Computed values

Compound, Symmetry, Theory, Remark, Energy relative to the composition-weighted average of HfMoCN and HfWCN in their P3m1 forms [meV atom⁻¹]
Hf3Mo2WC3N3, P31m, DFT-PBE, doubtful: it includes the strain energy of another functional's geometry, -1.495